Mg2CoAl in P63/mmc by PBEsol -> lowest optical phonon frequency at Γ (imaginary shown as negative) 112.0 1/cm
Ga5P2AsSb2 in R3m, on the lattice of Al5P2AsSb2 by r²SCAN -> mean NN distance 2.462 Å, mean distance between the gallium site and the 4 closest atoms 2.514 Å